HSE06 run on C6H2Ag2N2O4 [P43] finished: calculated bandgap energy = 2.8 eV
r2SCAN run on Y7Cu2Te2 [Imm2] finished: d ln M/d ln V = -0.35, K = 60.1 GPa
r2SCAN run on LaMgPt [P-62m, hexagonal] finished: Fermi-level density of states = 0.79 per eV per atom
r2SCAN run on Ag2Al2GeS6 [C2/m, monoclinic] finished: main component Vzz of the EFG tensor at Ge = -2.04 ×10²¹ V/m², Ge-site field-gradient asymmetry parameter = 0.03, magnitude of the Ge quadrupole coupling constant = 9.69 MHz, Ge NQR frequency ν_NQR (highest line) = 1.61 MHz